Computed values

| Compound | Symmetry | Case | Theory | Remark | Result |
|---|---|---|---|---|---|
| free-standing α-Ga$_2$O$_3$(11$\bar{2}$0) slab (corundum, R$\bar{3}$c) with 5 cation layers | - | indices in the a, b, c = 5.0, 5.0, 13.4 Å setting, adsorbate-free | r²SCAN+rVV10 | not checked against measurements | mean cation–anion bond length in cation layer 1 (numbered from the surface, average of the two faces) 1.930 Å; mean cation–anion bond length in cation layer 2 (numbered from the surface, average of the two faces) 1.966 Å; mean cation–anion bond length in cation layer 3 (numbered from the surface, average of the two faces) 1.987 Å |
| amorphous In-Ga-Zn-O (In:Ga:Zn = 5:1:3) | - | Ga atom (bonded to 4 O; 3.22 Å from the defect) at interstitial H (charge -1; as H on metal; nearest metals Zn at 1.7 Å, In at 1.8 Å, Zn at 2.6 Å, Zn at 3.1 Å and Ga at 3.2 Å) | r²SCAN | such values missed their lab check; a learned potential made the glass; usually not the lowest form at this charge | ⁷¹Ga quadrupole coupling C_Q (eQV_zz/h) 6.5 MHz; η (EFG) 0.67 |
| loss of one Cl atom from adsorbed HfHCl to the Hf/N-terminated HfN(100) surface, leaving HfH* and Cl* | - | - | harmonic transition-state theory on optB88-vdW//rev-vdW-DF2 | the same calculation in rev-vdW-DF2 missed its lab check on barriers; the program warned about an electronic state | log10 of the forward rate constant in s⁻¹ at 200 °C 1.3; log10 of the forward rate constant in s⁻¹ at 300 °C 3.3; log10 of the forward rate constant in s⁻¹ at 400 °C 4.7; log10 of the reverse reaction rate per site in s⁻¹ at unit coverages and 300 °C 10.4 |
| low-cristobalite SiO$_2$(101) with 4.9 single silanol groups per square nanometre | - | reaction O-SiMe3* + H2O2 → O-SiMe2(OMe)* + H2O (oxidant's insertion; following O-H* + SiMe3(NMe2) → O-SiMe3* + HNMe2; the grafted Si is bonded to one O of the surface), 1.63 nm² supercell | transition-state theory on ωB97M-V//r²SCAN+rVV10 | not checked against measurements | log rate (base 10, s⁻¹ per free site) with the gas at 1 Torr as the initial state, at 100 °C -19.2; log rate (base 10, s⁻¹ per free site) with the gas at 1 Torr as the initial state, at 200 °C -15.1; log rate (base 10, s⁻¹ per free site) with the gas at 1 Torr as the initial state, at 300 °C -12.4; log rate (base 10, s⁻¹ per free site) with the gas at 1 Torr as the initial state, at 400 °C -10.5; base-10 logarithm of the rate constant (s⁻¹) at 100 °C, with the adsorbed state as the initial state -15.8; base-10 logarithm of the rate constant (s⁻¹) at 200 °C, with the adsorbed state as the initial state -10.1 |
| low-density a-InGaZnO$_4$ model with ρ = 4.75 g·cm⁻³ | - | Ga atom (bonded to 4 O at 1.77 to 2.00 Å), melt-quench model no. 3, without defects | HSE06 on r²SCAN geometries | such values missed their lab check; a learned potential made the glass | ⁷¹Ga quadrupole coupling C_Q (eQV_zz/h) 29.4 MHz |
| wurtzite GaN | P63mc | Li on Ga's site next to interstitial H, charge -1, C3v symmetry, atom: the defect's H, with 1 N and 1 Li as neighbours | r²SCAN | - | valence angle ∠(N–H–Li) 180 deg |
| freestanding HfO$_2$ membrane with (110) faces and 2 cation layers, derived from the tetragonal P42/nmc polymorph | - | H$_2$O adsorbed on both surfaces at 2 per 26 Å² each, indexed to lattice parameters 3.6, 3.6 and 5.2 Å | r²SCAN+rVV10 | not checked against measurements | ΔE vs. bulk m-phase (P21/c) and free H$_2$O at 0 K -68.1 meV per cation; parent bulk phase energy with the monoclinic (P21/c) bulk set to zero 127.8 meV per cation |
| amorphous In-Zn oxide (In:Zn = 1:3) | - | Zn atom (bonded to 5 O; 3.78 Å from the defect) at interstitial H (charge -1; as a hydroxyl; nearest metals Zn at 2.2 Å, Zn at 2.3 Å, Zn at 2.4 Å, Zn at 2.6 Å and In at 2.8 Å) | r²SCAN | not checked against measurements; a learned potential made the glass; it may ionize in a larger cell; metals trap two of the electrons, and in HSE06 such forms are almost never as stable as charge +1; without the cell's charged background, about 0.2 eV higher per unit of positive charge; with the core hole its sign may differ | initial-state Zn 1s core-level binding energy shift relative to the Zn average in the defect-free film 0.25 eV; initial-state ΔBE(Zn 1s) vs. the same atom without the defect -0.05 eV |
| octafluorocyclobutane adsorbed on bare TiN(100) | - | coverage 0.86 per nm², reacted: split into C4F6 (on Ti) and 2 × F (on Ti), 2 C-F bonds opened | vdW-DF2 | the same calculation in r2SCAN+rVV10 missed its lab check; other products may be lower | reactive adsorption energy relative to the gas-phase molecule (negative = exothermic) -4.83 eV |
| OH-terminated amorphous Al$_2$O$_3$ (7.2 OH nm⁻²) | - | reaction [C2H5O]* + MoOCl4 → Cl* + [C2H5O]MoOCl3 at a full inhibitor layer of ethanol (bound by EtOH + OH* → C2H5O* + H2O; 5.4 per nm²), surface cell area 1.11 nm², p = 10 Pa | transition-state theory on r²SCAN+rVV10 | not checked against measurements; from a constrained structure, not a true saddle; one patch of a glass that a learned potential made; the slab has a lower form; with estimated vibrations | common logarithm of the net per-site reaction rate in s⁻¹ at 250 °C, competition from other reactions ignored 1.2; common logarithm of the net per-site reaction rate in s⁻¹ at 400 °C, competition from other reactions ignored 0.9; common logarithm of the net per-site reaction rate in s⁻¹ at 550 °C, competition from other reactions ignored 0.8 |
| cubic indium oxide | - | Ru substituting for In, most stable geometry for each charge state | r²SCAN | not checked against measurements | charge-state transition level (+2/+1) referenced to the VBM 0.95 eV; dε(+2/+1)/dP, referenced to the VBM -10 meV/GPa; ∂(E$_{CBM}$ − ε(+2/+1))/∂P 44 meV/GPa |
| amorphous Si3N4 with 4.3 NH2 and 4.3 NH per nm² | - | reaction [C2H3O2]* + Ru(tmm)(CO)3 → [C2H3O2]Ru(tmm)(CO)2* + CO (Ru(tmm)(CO)3 = tricarbonyl(trimethylenemethane)ruthenium) at a full inhibitor layer of acetic acid (bound by AcOH + NH2* → C2H3O2* + NH3; 4.3 per nm²), less one molecule per cell,, 1.16 nm² cell | optB88-vdW//r²SCAN+rVV10 | not checked against measurements; an unconfirmed saddle; its edge-sharing tetrahedra may be unusually reactive; one patch of a glass that a learned potential made; the slab has a lower form | apparent activation energy relative to the separated reactants 0.81 eV; reaction barrier from the adsorbed state 1.65 eV |
| 4H-SiC(0001), with one OH on each top Si atom | - | ordered monolayer of the aminosilane C22H49NSi (O-H* + R-SiMe2(NMe2) → O-SiMe2R* + HNMe2, R = octadecyl) | r²SCAN+rVV10 on rev-vdW-DF2 geometries | this kind of calculation missed its lab check; on the hexagonally stacked one of this polytype's two terraces | molecular areal density of lowest energy per molecule (candidates 2.04, 2.44 and 3.05) 2.04 molecules/nm² |
| adsorbed layer of CO on Si-terminated Mo$_5$Si$_3$(110) | - | supercell area of 1.01 nm² | optB88-vdW//rev-vdW-DF2 | not checked against measurements; a forced packing, past saturation | ΔE$_{ads}$ per adsorbate (mean, 12.9 nm^-2, negative = exothermic) -0.73 eV; ΔE$_{ads}$ per adsorbate (mean, 14.9 nm^-2, negative = exothermic) -0.57 eV |
| polar Pca2₁ phase of ZrO$_2$ with 3.12 cat.% Ca and compensating vacancies on 1.56% of O sites | - | Zr$_{31}$CaO$_{63}$ SQS supercell, one configuration, matched to the polar phase's (001) plane at +3% biaxial strain, own lowest-energy orientation | GGA-PBEsol | not checked against measurements | relative energy (polar Pca2_1 film = 0) -22.7 meV per formula unit |
| gas-phase dissociative electron attachment e⁻ + Ge(OH)(OiPr) → Ge(OH) + OiPr⁻ | - | - | PBE0-D3(BJ)//ωB97X-D3(BJ) | not checked against measurements | thermodynamic threshold (T = 0 K) 2.26 eV |
| amorphous In-Ga-Zn-O (In:Ga:Zn = 5:1:6) | - | O atom (of a hydroxyl; neighbours Zn at 1.98 Å (which has 3 O), In at 2.21 Å (6 O), In at 2.23 Å (6 O); H at 1.015 Å; 1.01 Å from the defect) at an O vacancy holding two H (charge +2; as one H on metal and a hydroxyl; the missing O was bonded to 1 In, 1 Ga and 1 Zn; nearest metals Zn at 1.7 Å, Ga at 2.0 Å, In at 2.8 Å, Zn at 3.3 Å and Zn at 3.3 Å) | r²SCAN | such values missed their lab check; a learned potential made the glass | oxygen-17 quadrupolar coupling C_Q -3.77 MHz; η (EFG) 0.46 |
| α-PbO2-type TiO2 with 4 F for O and 1 Ti vacancy in 16 formula units | - | lowest arrangement found, stress-free, space group C2 | HSE06 on r²SCAN+rVV10 geometries | not checked against measurements; the α-PbO2-type cell's phonons weren't tested | theoretical E$_g$ 4.27 eV |
| clean ruthenium (0001) surface | - | bis(ethylcyclopentadienyl)ruthenium adsorbed on a full inhibitor layer of aniline (bound by aniline → C6H6N* + ½ H2; 1.9 per nm²), less one molecule per cell,, surface cell area 1.57 nm² | optB88-vdW//r²SCAN+rVV10 | not checked against measurements | ΔE$_{ads}$ for the molecularly adsorbed state (negative = stable) -1.64 eV |
| interstitially incorporated Rh in amorphous Al$_2$O$_3$ | - | +1 charge state, Fermi level at the middle of the gap, averaged over supercells using the most stable site in each | HSE06 on r²SCAN geometries | not checked against measurements; a learned potential made the glass | solution energy relative to a free Rh atom -2.22 eV |
| EtI adsorbed on W(110), with half a layer of O in threefold hollows (2×1) | - | coverage 0.88 per nm², intact | r²SCAN+rVV10 | - | surface deformation energy 0.13 eV; deformation energy of the adsorbate 0.03 eV; ΔE$_{int}$ of the deformed adsorbate and slab -1.11 eV; nonlocal dispersion component of E$_{ads}$ -0.48 eV |
| isolated neutral Xe–Hf atom pair | - | lowest electronic state found, relative to the separated-atom limit | scalar-relativistic Hartree-Fock | not checked against measurements | pair interaction energy at an interatomic distance of 0.9 Å 484.0 eV; pair interaction energy at an interatomic distance of 1 Å 316.7 eV; pair interaction energy at an interatomic distance of 1.1 Å 212.7 eV |
| B2 ruthenium aluminide | - | Ti substituting for Ru | r²SCAN | not checked against measurements | defect relaxation volume 5.0 Å^3; slope of the defect formation energy versus biaxial strain in the (001) plane (tensile positive) -74 meV/%; formation energy change per unit tensile strain under [100] uniaxial stress -25 meV/% |
| solid-phase SnCl$_2$ | - | chain structure, space group Pnma, 4 formula units per primitive cell | PBE0-D4//rev-vdW-DF2 | the same calculation in rev-vdW-DF2 missed its lab check on differences between like compounds; melting and decomposition are ignored; the crystal's vibrations may need more k-points | log10 of the 25 °C saturation vapor pressure in Pa -9.8; log10 of the 250 °C saturation vapor pressure in Pa 0.4; log10 of the 300 °C saturation vapor pressure in Pa 1.6; log10 of the 350 °C saturation vapor pressure in Pa 2.6; equilibrium sublimation temperature at p = 1 Torr 600 K |